Computed values

[PET-OMat-S (machine-learned potential)] MnCrIr6Si8 in R3: Hill shear modulus = 48.52 GPa, VRH-averaged elastic modulus E = 130.1 GPa, C11 = 249.9 GPa, C12 = 96.62 GPa, C13 = 68.56 GPa, C33 = 258.8 GPa
[PET-MAD-S 1.6 (machine-learned potential)] TiHfNbC3 in P3m1: Hill shear modulus = 184.0 GPa, VRH-averaged elastic modulus E = 444.9 GPa, C11 = 498.5 GPa, C12 = 127.8 GPa, C13 = 145.7 GPa, C33 = 458.8 GPa
[MACE-MPA-0 (machine-learned potential)] In2GaAlO6 in P-6m2: Hill shear modulus = 77.39 GPa, VRH-averaged elastic modulus E = 201.2 GPa, C11 = 255.0 GPa, C12 = 135.4 GPa, C13 = 114.9 GPa, C33 = 269.1 GPa
[PET-OMAD-S (machine-learned potential)] In2GaAlSb3As in Pm: Hill shear modulus = 22.99 GPa, VRH-averaged elastic modulus E = 59.39 GPa, maximum zone-centre vibrational frequency of the computational cell = 309.9 cm-1, excess enthalpy over a mechanical mixture of R3m In2GaAlAs4 and R3m In2GaAlSb4 = 11.89 meV per atom